{"compound": "Ba₂PbTiO₆", "space_group": "Fm3̄m", "system": "+3% biaxial strain in the (001) plane, other dimensions held", "method": "PBEsol", "average nearest-neighbour interatomic distance [Å]": 2.200, "shortest bond length from O to its first coordination sphere [Å]": 1.956, "maximum distance from O to its first-shell neighbors [Å]": 2.229}
{"compound": "chalcopyrite MgGeP₂", "system": "+3% biaxial strain in the (001) plane, other dimensions held", "method": "HSE06", "average nearest-neighbour interatomic distance [Å]": 2.425, "shortest bond length from Ge to its first coordination sphere [Å]": 2.365, "maximum distance from Ge to its first-shell neighbors [Å]": 2.365}
{"compound": "BaOsGeO₆", "space_group": "P312", "system": "+2.4% shear strain between [1-100] and [11-20]", "method": "HSE06", "average nearest-neighbour interatomic distance [Å]": 1.989, "shortest bond length from Ba to its first coordination sphere [Å]": 2.743, "maximum distance from Ba to its first-shell neighbors [Å]": 2.783}
{"compound": "SnSe", "space_group": "Pm3̄m", "system": "on the lattice of PbSe", "method": "r²SCAN", "average nearest-neighbour interatomic distance [Å]": 3.263, "mean Sn-site bond distance (CN = 8) [Å]": 3.263}